RPBE on rescaled r2SCAN geometries predicts that Si on one Ru site paired with F displaced from the center of a second, vacant Ru site in ruthenium (Ru) (space group P63/mmc, no. 194) (supercell with 96 lattice sites) (remark: the same calculation in r2SCAN missed its lab check on indium's pairs in Cu and Ag; may include binding to the vacancy beside F; the interaction reaches far, so further shells and periodic images may matter) has a binding energy E_b in the most energetically favorable arrangement identified (positive values indicate attraction) of 0.445 eV. HSE06-D3(BJ) on r2SCAN+rVV10 geometries gives one Se atom on free-standing monolayer h-BN with a four-atom hole (one N and its three neighbours) whose 6 rim atoms are replaced by O (remark: barely checked against measurements; a site away from the opening is lower) an adsorption energy at the most favorable site (isolated-atom reference, positive if exothermic) of 0.25 eV and a deepest-site energy referenced to an adatom on the defect-free sheet of 0.23 eV. PBEsol on rescaled r2SCAN geometries predicts that the Ni_Mo-C_i pair in molybdenum (Mo) (space group Im-3m, no. 229) (cell with 108 lattice sites, defect–defect distance 3.59 Å, 2 bridging host atoms, C 6-fold coordinated to Mo) (remark: not checked against measurements; the interaction reaches far, so further shells and periodic images may matter) has a binding energy (positive for attraction) of 0.138 eV. RPBE on rescaled r2SCAN geometries predicts that Ru on one Ni site paired with O displaced from the center of a second, vacant Ni site in nickel monoaluminide (NiAl) (space group Pm-3m, no. 221) (CsCl-type structure, 108-site supercell, pair separation 4.15 Å, ideal site separation 4.05 Å, 1 shared host neighbour(s), O coordinated by 4 Al and 1 Ni) (remark: not checked against measurements; may include binding to the vacancy beside O) has a binding energy (positive for attraction) of 0.106 eV. r2SCAN meta-GGA gives the Co_Cu-H_i pair in copper (Cu) (space group Fm-3m, no. 225) (cell with 108 lattice sites, defect–defect distance 3.99 Å, 1 bridging host atom, H 6-fold coordinated to Cu) (remark: not checked against measurements; a lower filling of the d orbitals may be missing) a binding energy (positive for attraction) of 0.007 eV. PBEsol on rescaled r2SCAN geometries predicts that interstitial H paired with interstitial N in iridium (Ir) (space group Fm-3m, no. 225) (supercell: 108 sites, separation: 4.12 Å, shared host neighbors: none, Ir neighbors: 6 for H, 4 for N) (remark: not checked against measurements) has a binding energy (positive for attraction) of 0.014 eV. r2SCAN+rVV10 gives Nb single atom + 2 V_Se (adjacent, both top layer) in free-standing 1H-WSe2 monolayer (remark: this method missed its lab check) an adsorption energy at the most stable site, relative to the isolated atom (positive = bound) of 5.95 eV, an energy at the most stable site relative to bulk Nb of 0.81 eV and an energy of the lowest-energy site referenced to the adatom on the pristine sheet of -4.25 eV. RPBE on r2SCAN+rVV10 geometries gives one Ga atom on free-standing monolayer 1H-MoS2 with O substituting both S atoms of one column (remark: the same calculation in r2SCAN+rVV10 missed its lab check) an adsorption energy at the most stable site, relative to the isolated atom (positive = bound) of 1.06 eV, a penetration transition-state energy vs. free atom of 4.00 eV, an energy of the lowest-energy site referenced to the adatom on the pristine sheet of -0.30 eV and a saddle-point energy for permeation through the sheet, relative to an adatom on the pristine sheet of 4.75 eV. r2SCAN meta-GGA gives the Mn-Ti complex formed by replacing two Al atoms with one Mn and one Ti in aluminum (Al) (space group Fm-3m, no. 225) (108-site supercell, pair separation 3.92 Å, lattice-site separation 3.99 Å, 4 common host neighbors) (remark: this method missed its lab check on indium's pairs in Cu and Ag; may not be converged with the k-mesh) a binding energy (positive for attraction) of 0.039 eV. RPBE on r2SCAN+rVV10 geometries gives InSe monolayer, free-standing, with one top-side Se point vacancy and one Y atom (remark: the same calculation in r2SCAN+rVV10 missed its lab check; a lower state that displaces an atom of the sheet isn't counted) an adsorption energy at the most stable site, relative to the isolated atom (positive = bound) of 3.30 eV and an energy of the lowest-energy site referenced to the adatom on the pristine sheet of -0.27 eV. r2SCAN meta-GGA predicts that the C-H pair (interstitial C and interstitial H) in Rh (space group Fm-3m) (108-site supercell, 3.98 Å apart, sharing 1 host neighbour, C beside 6 Rh, H beside 6 Rh) (remark: not checked against measurements) has a binding energy (positive for attraction) of -0.047 eV. RPBE on r2SCAN+rVV10 geometries predicts that single Zn atom on free-standing ML 1H-MoTe2 with one empty Te column (remark: the same calculation in r2SCAN+rVV10 missed its lab check; at its deepest site the atom has taken the place of one Mo, which it pushed off) has an adsorption energy at the most stable site, relative to the isolated atom (positive = bound) of -0.06 eV and an energy of the lowest-energy site referenced to the adatom on the pristine sheet of -0.07 eV. PBEsol on rescaled r2SCAN geometries gives Pt on one Ni site paired with C displaced from the center of a second, vacant Ni site in nickel monosilicide (NiSi) (space group Pnma, no. 62) (MnP-type structure, 96-site supercell, pair separation 3.47 Å, ideal site separation 3.34 Å, 1 shared host neighbour(s), C coordinated by 4 Si and 1 Ni) (remark: not checked against measurements; may include binding to the vacancy beside C; the interaction reaches far, so further shells and periodic images may matter) a binding energy (positive for attraction) of 0.097 eV. HSE06+rVV10 on r2SCAN+rVV10 geometries predicts that single Re atom on S-deficient freestanding monolayer 1T-PtS2, one S atom removed from the top surface (remark: the same calculation in r2SCAN+rVV10 missed its lab check; a lower state that displaces an atom of the sheet isn't counted; a site away from the opening is lower) has an adsorption energy at the most stable site, relative to the isolated atom (positive = bound) of 5.01 eV. RPBE-D3(0) on r2SCAN+rVV10 geometries gives one F atom on free-standing graphene with a divacancy rebuilt as three pentagons and three heptagons (remark: barely checked against measurements) an adsorption energy at the most favorable site (isolated-atom reference, positive if exothermic) of 2.78 eV, an adsorption energy vs ½ F2 at the lowest-energy site of -1.81 eV and a deepest-site energy referenced to an adatom on the defect-free sheet of -1.25 eV. RPBE on rescaled r2SCAN geometries predicts that the Mn_Co-C_i pair in cobalt (Co) (space group Fm-3m, no. 225) (supercell with 108 lattice sites) (remark: not checked against measurements) has a binding energy E_b in the most energetically favorable arrangement identified (positive values indicate attraction) of 0.113 eV. HSE06-D3(BJ) on r2SCAN+rVV10 geometries predicts that one O atom on free-standing graphene with a divacancy whose 4 rim atoms each carry one H (remark: barely checked against measurements; a lower state that displaces an atom of the sheet isn't counted) has an adsorption energy at the most favorable site (isolated-atom reference, positive if exothermic) of 2.60 eV, an adsorption energy vs ½ O2 at the lowest-energy site of 0.08 eV and a deepest-site energy referenced to an adatom on the defect-free sheet of -1.00 eV. HSE06+rVV10 on r2SCAN+rVV10 geometries gives Re single atom on a free-standing 1H-MoTe2 monolayer with a single O-for-Te substitution in the top Te layer (remark: the same calculation in r2SCAN+rVV10 missed its lab check) an adsorption energy at the most stable site, relative to the isolated atom (positive = bound) of 5.28 eV, a penetration transition-state energy vs. free atom of -3.57 eV, an energy of the lowest-energy site referenced to the adatom on the pristine sheet of -4.02 eV and a saddle-point energy for permeation through the sheet, relative to an adatom on the pristine sheet of -2.31 eV. r2SCAN meta-GGA predicts that interstitial H paired with interstitial O in niobium (Nb) (space group Im-3m, no. 229) (supercell of 108 sites, pair distance 3.74 Å, 1 shared host neighbour, H with 4 and O with 6 neighbouring Nb) (remark: not checked against measurements) has a binding energy (positive for attraction) of 0.010 eV. r2SCAN+rVV10 gives single Cs atom on freestanding pristine monolayer InSe (remark: this method missed its lab check; may not be converged) an adsorption energy at the most stable site, relative to the isolated atom (positive = bound) of 1.88 eV, a penetration transition-state energy vs. free atom of 1.28 eV, an energy at the most stable site relative to bulk Cs of -1.10 eV and a transition-state energy for passing through the sheet, relative to bulk Cs of 2.06 eV. rev-vdW-DF2 on r2SCAN+rVV10 geometries gives one Ga atom on a free-standing trigonal-prismatic (1H) MoTe2 monolayer missing one Te atom from its upper face (remark: the same calculation in r2SCAN+rVV10 missed its lab check) an adsorption energy at the most stable site, relative to the isolated atom (positive = bound) of 3.15 eV, a penetration transition-state energy vs. free atom of 0.27 eV, an energy of the lowest-energy site referenced to the adatom on the pristine sheet of -1.92 eV and a saddle-point energy for permeation through the sheet, relative to an adatom on the pristine sheet of 1.51 eV. HSE06+rVV10 on r2SCAN+rVV10 geometries predicts that one In atom on free-standing pristine graphene sheet under 2% biaxial tension (remark: the same calculation in r2SCAN+rVV10 missed its lab check; may not be converged) has an adsorption energy at the most stable site, relative to the isolated atom (positive = bound) of 1.13 eV and a penetration transition-state energy vs. free atom of 10.62 eV. HSE06-D3(BJ) on r2SCAN+rVV10 geometries gives one B atom on defective freestanding ML 1H-WS2 (single S vacancy in the top plane) (remark: barely checked against measurements) an adsorption energy at the most favorable site (isolated-atom reference, positive if exothermic) of 5.42 eV and a deepest-site energy referenced to an adatom on the defect-free sheet of -3.27 eV. HSE06-D3(BJ) on r2SCAN+rVV10 geometries gives one S atom on free-standing monolayer 1H-WS2 with one S vacancy in the upper face (remark: barely checked against measurements) an adsorption energy at the most favorable site (isolated-atom reference, positive if exothermic) of 6.59 eV and a deepest-site energy referenced to an adatom on the defect-free sheet of -4.66 eV.